Calculations on the reaction H2O(g) → O(surface) + H2(g) on O-adsorbed monolayer MoS2 at a coverage of 5.7 O nm⁻² (cell area 1.40 nm²) with r2SCAN+rVV10 (remark: not checked against measurements; a rebuilt layer, which a real surface needn't reach) yield an avg. reaction energy, zero to current coverage of 1.45 eV.
Calculations on the reaction HF(g) → HF(surface, split or whole) on originally pristine β-phase Si3N4(10-10) surface that has adsorbed 4.5 HF per square nanometer (cell area 1.32 nm²) with RPBE//r2SCAN+rVV10 (remark: not checked against measurements; a rebuilt layer, which a real surface needn't reach) yield an avg. reaction energy, zero to current coverage of -4.05 eV and a mean ΔE_rxn from 3.0 nm⁻² up to this coverage of -3.77 eV.
Calculations on the reaction H2O(g) → O(surface) + H2(g) on Si0.5Ge0.5(100) with 19.6 O atoms per nm² adsorbed onto its 2×1 phase of doubly H-occupied dimers (one H on each atom) (cell area 1.23 nm²) with RPBE//r2SCAN+rVV10 (remark: r2SCAN+rVV10 missed its lab check on metals; a rebuilt layer, which a real surface needn't reach; one random arrangement of the alloy) yield an avg. reaction energy, zero to current coverage of -0.80 eV.
Calculations on the reaction HCl(g) → HCl(surface, split or whole) on Si(110), with one H on each top Si atom, after adsorbing 1.6 HCl per nm² (1.25 nm² cell) with HSE06//r2SCAN+rVV10 (remark: r2SCAN+rVV10 missed its lab check on metals; a rebuilt layer, which a real surface needn't reach) yield an avg. reaction energy, zero to current coverage of -0.48 eV and a mean ΔE_rxn from 0.8 nm⁻² up to this coverage of -0.77 eV.